Calculations on TlMn2Cl6 (P-31m) (temperature: 300) with Boltzmann equation in r2SCAN+U+rVV10 (remark: without scattering by spins) yield a directionally averaged lattice thermal conductivity κ_lat at 300 K from r2SCAN+U with van der Waals corrections of 0.544 W m⁻¹ K⁻¹, a lattice thermal conductivity along the least conductive direction at 300 K (BTE, r2SCAN+U) of 0.31 W m⁻¹ K⁻¹ and a κ_lat anisotropy ratio (max/min) at 300 K from BTE calculations using r2SCAN with a Hubbard U correction of 2.16.
Calculations on pseudobrookite TiSc2O5 (temperature: 300) with Boltzmann equation in r2SCAN+U+rVV10 yield a directionally averaged lattice thermal conductivity κ_lat at 300 K from r2SCAN+U with van der Waals corrections of 10.8 W m⁻¹ K⁻¹, a lattice thermal conductivity along the least conductive direction at 300 K (BTE, r2SCAN+U) of 9.21 W m⁻¹ K⁻¹, a κ_lat anisotropy ratio (max/min) at 300 K from BTE calculations using r2SCAN with a Hubbard U correction of 1.31, a mean fractional linewidth ⟨Γ/ω⟩ at T = 300 K from the r2SCAN+U phonon Boltzmann equation of 2.24 % and a wave-like tunneling fraction of the lattice thermal conductivity at 300 K from the Boltzmann transport equation with r2SCAN+U of 6.18 %.